First-principles data

r2SCAN run on trigonal Ge3C(11-20) (space group P3m1), 7.1 Å thick film (remark: doubtful: it includes the strain energy of another functional's geometry) finished: γ_surf = 0.45 J/m^2
PBEsol run on trigonal InGaAsSb(11-20) (space group P3m1), 8.5 Å thick film (remark: doubtful: it includes the strain energy of another functional's geometry) finished: γ_surf = 0.32 J/m^2
rev-vdW-DF2 run on monoclinic Ni3Cl5Br (space group Cm) finished: average distance d_avg from Ni to the 6 nearest atoms = 2.409 Å
PBE+D3 run on Ba3SrHg2Bi4 (space group Cm) finished: atomic volume = 39.7 Å^3/atom
PET-OMat-S (machine-learned potential) run on trigonal GaAl2AsSb2 (space group P3m1) finished: atomic volume = 27.8 Å^3/atom
PBEsol run on monoclinic Hg2ZnTe3 (space group C2), neutral Zn vacancy (V(Zn)), calculated in a cell of 24 atoms finished: average outward breathing displacement of the defect's nearest neighbours = -0.091 Å, greatest distance moved by any host atom = 0.530 Å
SevenNet-l3i5 (machine-learned potential) run on triclinic Mg4SnSiGe2O12 (space group P1) finished: atomic volume = 11.4 Å^3/atom
PBE run on monoclinic SnGe2Te3(010) (space group Cm), 8.5 Å thick film finished: calculated bandgap energy = 0.51 eV
MACE-MPA-0 (machine-learned potential) run on cubic Mg2ZnPd(110) (space group Fm-3m), 4.6 Å thick film finished: γ_surf = 0.80 J/m^2
PET-OMAD-S (machine-learned potential) run on rhombohedral SnGeSSe(11-20) (space group R3m), 6.0 Å thick film finished: γ_surf = 0.49 J/m^2
PBEsol run on AgPb (space group Pm-3m), (110) surface, 10.3 Å film finished: density of states within about 0.2 eV of the Fermi energy = 0.513 states/eV per atom
PET-MAD-S 1.6 (machine-learned potential) run on rhombohedral ordered InP0.5As0.5 (space group R3m), Pb substituting for In (Pb(In)) (next to 3 As and 1 P), biaxial ε∥ = +3% in (0001) ({111} in cubic indices), 1/14 substitution finished: substitution energy E_sub = 1.03 eV
optB88-vdW run on tetragonal SrCu2Sb2(100) (space group P4/nmm), 4.5 Å thick film finished: density of states within about 0.2 eV of the Fermi energy = 0.428 states/eV per atom
r²SCAN+rVV10 run on ThOs2Si2 (space group I4/mmm), Ru substituting for Os, 1 in 10 finished: density of states within about 0.4 eV of the Fermi energy = 0.446 states/eV per atom
PBEsol run on rhombohedral CoCu2Al (space group R-3m) finished: density of states within about 0.4 eV of the Fermi energy = 0.683 states/eV per atom, spin polarization near the Fermi level = -45.46 %, maximum atom-resolved spin moment = 1.642 μ_B
PBEsol run on monoclinic LuScSi2O7 (space group C2), neutral O vacancy (V(O)) (site 3 of 4), 33-atom supercell, referenced to the pure elements finished: defect formation energy = 5.50 eV
rev-vdW-DF2 run on YScPb (space group I4/mmm), (100) surface, 6.7 Å film finished: density of states within about 0.2 eV of the Fermi energy = 1.548 states/eV per atom
HSE06 run on cubic ordered KI0.75Cl0.25 (space group Pm-3m), neutral K vacancy (V(K)) (next to 2 Cl and 4 I), calculated in a cell of 32 atoms finished: calculated maximum gap around the Fermi energy = 4.889 eV, calculated gap between the highest occupied and lowest unoccupied levels = 0.123 eV, total spin magnetic moment of the cell = 1 μ_B, maximum atom-resolved spin moment = 0.106 μ_B
PBEsol run on Bi2InSbTe6, neutral Te vacancy (V(Te)) (next to 2 Bi and 1 In) in a sheet, 20-atom supercell, referenced to the pure elements (remark: doubtful: it includes the strain energy of another functional's geometry) finished: defect formation energy = 1.22 eV
PBE run on tetragonal ScInGa4Al2N8 (space group I-4m2) finished: atomic volume = 12.3 Å^3/atom
PBEsol run on orthorhombic TiGeO4(010) (space group Cmmm), 12.9 Å thick film finished: ionisation energy = 7.79 eV
rev-vdW-DF2 run on monoclinic TiPtSe3Te (space group Cm) (remark: doubtful: it includes the strain energy of another functional's geometry) finished: formation energy from the elements = -0.64 eV per atom
HSE06@PBE run on vacancy-ordered double perovskite cesium hexachloroplumbate(IV) (space group Fm-3m), (110) slab, 3.8 Å thick film finished: ionisation energy = 8.17 eV
LDA run on trigonal Ni2GaAl2(11-20) (space group P3m1), 8.0 Å thick film finished: γ_surf = 1.90 J/m^2
PET-OMAD-S (machine-learned potential) run on trigonal PtCuAl3(11-20) (space group P3m1), 4.2 Å thick film finished: γ_surf = 1.35 J/m^2
PBEsol+U run on trigonal zinc silicon nitride (ZnSiN2) (space group P3m1) (remark: doubtful) finished: ⟨ε∞⟩ = 5.564
rev-vdW-DF2 run on chalcopyrite silver gallium sulfide (space group I-42d) (remark: doubtful: it includes the strain energy of another functional's geometry) finished: formation energy from the elements = -0.58 eV per atom [observed: formation enthalpy = -302.8 kJ/mol (298 K, EMF)]
PBE run on HgGeNAs (space group P3m1), (11-20) surface, 3.9 Å film finished: EA = 3.59 eV
r²SCAN+D3(BJ) run on rhombohedral BaCu2Ga(11-20) (space group R-3m), 8.7 Å thick film (remark: doubtful: it includes the strain energy of another functional's geometry) finished: γ_surf = 1.02 J/m^2
optB88-vdW run on SrTiO3 (space group P4/mmm), Bi substituting for Ti, under -0.75% of biaxial strain in the (001) plane, 1 in 8 (remark: doubtful: it includes the strain energy of another functional's geometry) finished: substitution energy E_sub = 9.93 eV
r2SCAN run on CdZn2S3 (space group P3m1), Al substituting for Cd, 1 in 4 finished: lattice parameter along the a axis = 3.902 Å, lattice constant c = 9.679 Å, mean distance between the dopant and its 4 nearest neighbours = 2.276 Å, atomic volume change ΔΩ/Ω0 = -0.810 %
PBE0@PBE run on orthorhombic ordered Si0.5Ge0.5O2 (space group Cmmm) finished: calculated maximum gap around the Fermi energy = 5.402 eV, calculated gap between the highest occupied and lowest unoccupied levels = 5.402 eV